First-principles data

With r2SCAN meta-GGA, we obtain for Mn7ZnN2 in P4/mmm a N quadrupolar coupling constant CQ (absolute value) of 0.539 MHz and a frequency of the uppermost N NQR line of 0.404 MHz.